DFT results

HSE06 run on Ta3MoAsP3 (Amm2), V substituting for Mo, 25% V finished: average DOS within approximately ±0.4 eV of the Fermi level = 0.253 states/eV per atom
PBEsol run on Hf₅W (Cmmm) finished: average DOS within approximately ±0.4 eV of the Fermi level = 1.128 states/eV per atom
r2SCAN run on FeNiAs (P-62m), Pt replacing Ni, site fraction 1/9 (remark: not the ground state) finished: average DOS within approximately ±0.4 eV of the Fermi level = 0.565 states/eV per atom, electron spin polarization in an energy window around E_F = -20.61 %, total magnetic moment per cell = 24.71 μ_B, largest local magnetic moment (spin contribution) = 2.944 μ_B
MVS run on iridium finished: average DOS within approximately ±0.4 eV of the Fermi level = 0.843 states/eV per atom
r2SCAN+SOC run on LaPd₂SbP (Cmme), Li replacing Pd (5-fold site), site fraction 1/12 finished: average DOS within approximately ±0.4 eV of the Fermi level = 0.401 states/eV per atom
BEEF-vdW run on Ti₅Co₂ (C2/c), neutral Co interstitial, cell size N_atoms = 28 (remark: doubtful: the average over energy may be far from the value at the Fermi level itself, and can even change the other way) finished: average DOS within approximately ±0.4 eV of the Fermi level = 1.082 states/eV per atom
WC run on Ag₅Al₄ (I4/mmm) finished: average DOS within approximately ±0.4 eV of the Fermi level = 0.268 states/eV per atom
GAM run on CrPd₃Cu₃ (P6₃/m) (remark: not the ground state) finished: average DOS within approximately ±0.4 eV of the Fermi level = 0.720 states/eV per atom, electron spin polarization in an energy window around E_F = 46.80 %, largest local magnetic moment (spin contribution) = 3.403 μ_B
PBEsol run on Co₃AuN (Pm-3m) finished: average DOS within approximately ±0.4 eV of the Fermi level = 1.057 states/eV per atom, electron spin polarization in an energy window around E_F = -66.57 %, largest local magnetic moment (spin contribution) = 1.350 μ_B
r2SCAN+rVV10 run on MoCrC₂ (P-3m1), Ni replacing Cr (site 1 of 2), site fraction 1/8 finished: average DOS within approximately ±0.4 eV of the Fermi level = 0.492 states/eV per atom
PBEsol run on Sc₅Ti₃N₈ (R-3m), In replacing Sc (site 3 of 3), site fraction 1/10 finished: average DOS within approximately ±0.4 eV of the Fermi level = 0.267 states/eV per atom
PBEsol run on PdBiTe (P2₁3) finished: average DOS within approximately ±0.4 eV of the Fermi level = 0.436 states/eV per atom
revTPSS run on NbVMn₂ (P4/mmm) finished: average DOS within approximately ±0.4 eV of the Fermi level = 0.502 states/eV per atom
PBEsol run on Pd₃AuBi₆Sb₂ (R-3) finished: average DOS within approximately ±0.4 eV of the Fermi level = 0.438 states/eV per atom
mBEEF run on CaPtAs (I41md) finished: average DOS within approximately ±0.4 eV of the Fermi level = 0.391 states/eV per atom
rev-vdW-DF2 run on Si₁₁C (P-4m2) finished: average DOS within approximately ±0.4 eV of the Fermi level = 0.061 states/eV per atom
r2SCAN+rVV10 run on L12 VCo₃, Pd replacing vanadium, site fraction 1/8 finished: average DOS within approximately ±0.4 eV of the Fermi level = 1.044 states/eV per atom
HSE06 run on Ta8Nb2C5 (P-1), Ti substituting for Ta (site 1 of 4), 1 in 16 finished: average DOS within approximately ±0.4 eV of the Fermi level = 0.193 states/eV per atom
vdW-DF3-opt1 run on YRuP (P-62m), neutral P monovacancy (next to 3 Ru and 6 Y), cell size N_atoms = 27 finished: average DOS within approximately ±0.4 eV of the Fermi level = 0.494 states/eV per atom
LAK run on A15 niobium-germanium (Pm-3n), Sc replacing Ge, 25% Sc-doped finished: average DOS within approximately ±0.4 eV of the Fermi level = 0.884 states/eV per atom
vdW-DF2 run on Ti₄Mn₁₆AlGa₃ (P-43m) (remark: doubtful: the result may owe much to the strain of another method's geometry) finished: average DOS within approximately ±0.4 eV of the Fermi level = 1.331 states/eV per atom
r2SCAN+rVV10 run on PdNiGe₂ (P2₁/m), Ga replacing Ge (8-fold site), 25% Ga-doped finished: average DOS within approximately ±0.4 eV of the Fermi level = 0.276 states/eV per atom
PBEsol run on Sn₅TeSe₅ (P-1), neutral Sn monovacancy (site 1 of 3), cell size N_atoms = 33 finished: average DOS within approximately ±0.4 eV of the Fermi level = 0.458 states/eV per atom
HSE06 run on Nb₃MoS₇Se (R3m), neutral Se interstitial, cell size N_atoms = 36 finished: average DOS within approximately ±0.4 eV of the Fermi level = 0.457 states/eV per atom
r2SCAN run on TiCo₆Si₅ (P2/m), neutral Si monovacancy (12-fold site), cell size N_atoms = 48 (remark: doubtful: it relaxed to a cell whose proportions differ from the given one's by over 8%) finished: average DOS within approximately ±0.4 eV of the Fermi level = 0.293 states/eV per atom, electron spin polarization in an energy window around E_F = 57.86 %, total magnetic moment per cell = 20.29 μ_B, largest local magnetic moment (spin contribution) = 0.958 μ_B
r2SCAN run on TaZn₃ (P4/mmm), Ga replacing Zn (next to 4 Ta and 8 Zn), site fraction 1/24 finished: average DOS within approximately ±0.4 eV of the Fermi level = 0.257 states/eV per atom
PBEsol run on HfW₂C₂ (R-3m), Si replacing C, site fraction 1/14 finished: average DOS within approximately ±0.4 eV of the Fermi level = 0.422 states/eV per atom
HSE06 run on BaCaRh2Ge2 (P4mm) finished: average DOS within approximately ±0.4 eV of the Fermi level = 0.393 states/eV per atom
MS-B86bl run on HfZrCo₂Ni₂Zn₂ (P-4m2) finished: average DOS within approximately ±0.4 eV of the Fermi level = 0.701 states/eV per atom
r2SCAN+SOC run on Hf₂Ni₂Si₃ (P2₁/m), Ge replacing Si (3-fold site), site fraction 1/12 finished: average DOS within approximately ±0.4 eV of the Fermi level = 0.388 states/eV per atom
LDA run on Sr₂As₅P (Cm) finished: average DOS within approximately ±0.4 eV of the Fermi level = 0.145 states/eV per atom, SrP₃–SrAs₃ mixing energy (C2/m endmembers as reference) = 8.702 meV/atom
r2SCAN run on ruthenium diboride (Pmmn), Lu replacing Ru, site fraction 1/8 finished: average DOS within approximately ±0.4 eV of the Fermi level = 0.270 states/eV per atom